Computed values

Formula & Space group & Case & Functional & Remark & Result \\
\hline
HfCoZn & Cmcm, no. 63 & +1.5% uniaxial strain along [100], other dimensions held & PBEsol & - & density of states within about 0.2 eV of the Fermi level 0.542 states/eV per atom; energy relative to the unstrained cell 2.493 meV/atom; uniaxial stress, positive in tension 3.606 GPa \\
ZnScSe$_2$ & R-3m, no. 166 & - & PBEsol & - & density of states within about 0.2 eV of the Fermi level 0.554 states/eV per atom; mean Fermi velocity 3.310 10⁵ m/s; Drude plasma energy (mean over directions) 3.076 eV; Drude plasma energy (in the basal plane) 2.648 eV; Drude plasma energy (along c) 3.788 eV; resistivity times mean free path, ρλ (mean over directions) 20.12 10⁻¹⁶ Ω m² \\
Ti$_3$VC$_2$N$_2$ & R-3m, no. 166 & - & AM05 & - & density of states within about 0.2 eV of the Fermi level 0.397 states/eV per atom \\
V$_2$NSb & P6$_3$/mmc, no. 194 & on the lattice of V2NAs & HISS+SOC & doubtful: it relaxed to a cell whose proportions differ from the given one's by over 8% & density of states within about 0.2 eV of the Fermi level 0.661 states/eV per atom \\
BaPdZn$_2$Si & I4mm, no. 107 & - & LDA & - & density of states within about 0.2 eV of the Fermi level 0.465 states/eV per atom \\
In$_3$P$_2$ & P-3m1, no. 164 & - & PBEsol & doubtful & density of states within about 0.2 eV of the Fermi level 0.326 states/eV per atom \\
Hg$_3$BeSe$_2$Te$_2$ & R3m, no. 160 & - & BLYP & - & density of states within about 0.2 eV of the Fermi level 0.045 states/eV per atom \\
Y$_3$Ir$_2$Au & P4/mmm, no. 123 & - & PBEsol & - & density of states within about 0.2 eV of the Fermi level 0.555 states/eV per atom; Drude plasma energy (mean over directions) 5.106 eV; Drude plasma energy (in the basal plane) 5.202 eV; Drude plasma energy (along c) 4.909 eV; resistivity times mean free path, ρλ (mean over directions) 12.16 10⁻¹⁶ Ω m²; resistivity times mean free path, ρλ (in the basal plane) 11.17 10⁻¹⁶ Ω m² \\
TiZn$_2$Si & P4/mmm, no. 123 & +2% biaxial strain in the (001) plane, other dimensions held & HSEsol & - & density of states within about 0.2 eV of the Fermi level 0.206 states/eV per atom; mean Fermi velocity 8.614 10⁵ m/s; energy relative to the unstrained cell 11.48 meV/atom; mean in-plane stress, positive in tension 6.264 GPa \\
TaCuGa$_2$ & P4/mmm, no. 123 & - & LDA & - & density of states within about 0.2 eV of the Fermi level 0.222 states/eV per atom; mean Fermi velocity 7.552 10⁵ m/s \\
SrAu$_3$Zn$_2$ & P6/mmm, no. 191 & - & r²SCAN & - & density of states within about 0.2 eV of the Fermi level 0.365 states/eV per atom; Drude plasma energy (mean over directions) 6.874 eV; Drude plasma energy (in the basal plane) 5.544 eV; Drude plasma energy (along c) 8.960 eV; resistivity times mean free path, ρλ (mean over directions) 11.47 10⁻¹⁶ Ω m²; resistivity times mean free path, ρλ (in the basal plane) 16.09 10⁻¹⁶ Ω m² \\
ZrIn$_2$ & Fddd, no. 70 & - & SCAN & - & density of states within about 0.2 eV of the Fermi level 0.976 states/eV per atom \\
MgScPtCu & F-43m, no. 216 & - & rSCAN & - & density of states within about 0.2 eV of the Fermi level 0.547 states/eV per atom; mean Fermi velocity 6.361 10⁵ m/s \\
Co2NiSn3 & C2/m & on the lattice of Co2NiAl3 & HISS+SOC & - & density of states within about 0.2 eV of the Fermi level 0.297 states/eV per atom \\
Ti4Zn & I4/mmm & - & LDA & - & density of states within about 0.2 eV of the Fermi level 1.339 states/eV per atom \\
NbNi3 & P63/mmc & - & SCAN & - & density of states within about 0.2 eV of the Fermi level 0.515 states/eV per atom \\
HfAgIn & P63/mmc & on the lattice of HfPdIn & HISS & - & density of states within about 0.2 eV of the Fermi level 0.423 states/eV per atom \\
LaZr2Ir2 & I4/mmm & at 1 GPa & optB88-vdW & - & density of states within about 0.2 eV of the Fermi level 0.757 states/eV per atom \\
YLaAl$_2$Si$_2$ & P-3m1, no. 164 & - & PBEsol & - & density of states within about 0.2 eV of the Fermi level 0.252 states/eV per atom; shear modulus (Hill average) 60.43 GPa; Young's modulus (Hill average) 146.7 GPa; elastic constant C11 187.7 GPa; elastic constant C12 65.50 GPa; elastic constant C13 49.73 GPa \\
VW3CN3 & Amm2 & - & optPBE-vdW & - & density of states within about 0.2 eV of the Fermi level 0.442 states/eV per atom \\
TaMoS$_3$Te & P3m1, no. 156 & -2% biaxial strain in the (0001) plane & OFR2 & - & density of states within about 0.2 eV of the Fermi level 0.472 states/eV per atom; spin polarisation near the Fermi level -51.73 %; largest spin moment on one atom 0.385 μB \\
TiTe$_3$ & Cmcm, no. 63 & - & rev-vdW-DF2 & - & density of states within about 0.2 eV of the Fermi level 0.382 states/eV per atom \\
TiGa & Cmcm, no. 63 & - & PBEsol & - & density of states within about 0.2 eV of the Fermi level 0.737 states/eV per atom; mean Fermi velocity 3.792 10⁵ m/s; energy relative to the P4/mmm structure 37.87 meV/atom \\
SrZn$_2$MgGa & I4mm, no. 107 & - & rev-vdW-DF2 & - & density of states within about 0.2 eV of the Fermi level 0.494 states/eV per atom \\
TaZr$_2$SiC$_4$ & P3m1, no. 156 & at 4.5 GPa & HSE12s & - & density of states within about 0.2 eV of the Fermi level 0.404 states/eV per atom \\
NiCuAl2 & P3m1 & - & HSE06 & - & density of states within about 0.2 eV of the Fermi level 0.290 states/eV per atom; mean Fermi velocity 8.159 10⁵ m/s; shear modulus (Hill average) 43.52 GPa; Young's modulus (Hill average) 115.7 GPa; elastic constant C11 161.2 GPa; elastic constant C12 86.86 GPa \\
BaTi2Ir2 & I4/mmm & - & PBEsol & - & density of states within about 0.2 eV of the Fermi level 1.015 states/eV per atom \\
ScInCdAl & Pmmm, no. 47 & - & r²SCAN & - & density of states within about 0.2 eV of the Fermi level 0.324 states/eV per atom \\
NbPd$_2$ & Immm, no. 71 & - & TM & - & density of states within about 0.2 eV of the Fermi level 0.622 states/eV per atom; mean Fermi velocity 5.468 10⁵ m/s \\
SrAgSn & Imm2, no. 44 & - & PBEsol & - & density of states within about 0.2 eV of the Fermi level 0.404 states/eV per atom; shear modulus (Hill average) 29.58 GPa; Young's modulus (Hill average) 74.10 GPa; Drude plasma energy (mean over directions) 3.016 eV; resistivity times mean free path, ρλ (mean over directions) 28.23 10⁻¹⁶ Ω m²; Poisson's ratio (Hill average) 0.253 \\
AgCuIn4 & P4/mmm & - & WC & - & density of states within about 0.2 eV of the Fermi level 0.356 states/eV per atom \\
Sr2TiNbO6 & I4/m & - & PBEsol & - & density of states within about 0.2 eV of the Fermi level 0.212 states/eV per atom; shear modulus (Hill average) 70.01 GPa; Young's modulus (Hill average) 185.8 GPa; elastic constant C11 291.0 GPa; elastic constant C12 111.0 GPa; elastic constant C13 113.1 GPa \\